First-principles data

MoZn2Cu [I4/mmm, No. 139] by DFT-r2SCAN → magnetization M 0.31 μB/atom
Sr2FeWO6 [Fm-3m], spins alternating (001) planes by HSE12s → magnetization M 0.00 μB/atom
CoNiCu6 [Cmmm, No. 65] by DFT (LDA) → magnetization M 0.18 μB/atom
DyAuPb [F-43m] by MS-B86bl → magnetization M 1.60 μB/atom
Ru4FeAl3 [P4/mmm], -2.25% uniaxial strain along [001] by MS-PBEl → magnetization M 0.00 μB/atom
Ti7In4 [R-3m, No. 166], uniaxial strain ∥ [0001]: +0.5% by DFT-PBEsol (remark: doubtful) → magnetization M 0.08 μB/atom
Au3RuF7 [Imm2, No. 44] by DFT-r2SCAN → magnetization M 0.23 μB/atom
CrC (chromium monocarbide) [Fm-3m, No. 225] by DFT-r2SCAN → magnetization M 0.95 μB/atom
ε-triiron nitride, moments alternating up-down-up-down by WC → magnetization M 0.00 μB/atom [experiment: Fe3N (ε, P6322): saturation moment per atom = 1.49 μB (298 K)]
Pb3RuFe2O9 [P4/mmm, No. 123] by LDA+U → magnetization M 0.60 μB/atom
NpRu2Ge2 [I4/mmm, No. 139] by DFT-HSE06 → magnetization M 0.78 μB/atom
Mn2RuAuSb2 [P-4m2], +1% uniaxial strain along [110] by DFT-PBEsol → magnetization M 1.18 μB/atom
Fe2Pt5Ni3 [C2/m, No. 12] by MVS → magnetization M 1.08 μB/atom
Co5Pd2Ni5 [C2/m, No. 12] by SOGGA → magnetization M 1.06 μB/atom
MnFe2CoNi [Fmm2, No. 42], uniaxial strain ∥ [010]: +2% by vdW-DF2 → magnetization M 1.41 μB/atom
MnFePt2Ni4 [P-4m2, No. 115] by N12 → magnetization M 1.08 μB/atom
CoNi3Cu4 [P-4m2, No. 115] by DFT-r2SCAN → magnetization M 0.41 μB/atom
Y3Cr5O12 [Ia-3d] by rev-vdW-DF2+U → magnetization M 0.75 μB/atom
C14H14NiO16 [P-1, No. 2] by DFT (LDA) → magnetization M 0.04 μB/atom
CrCo2Ge [P4/mmm] by WC → magnetization M 1.00 μB/atom
Ti2CoVSi2 [R3m, No. 160] by MN15-L → magnetization M 0.30 μB/atom
Fe5RuPd4 [Cmmm, No. 65], -2% equibiaxial strain in (100) by DFT-r2SCAN → magnetization M 1.73 μB/atom
Ti3Pd2PtIn3 [P-62m, No. 189], uniaxial strain ∥ [0001]: +2.4% by DFT-PBEsol → magnetization M 0.13 μB/atom
B2 TiCo by DFT-HSE06 (remark: doubtful) → magnetization M 0.46 μB/atom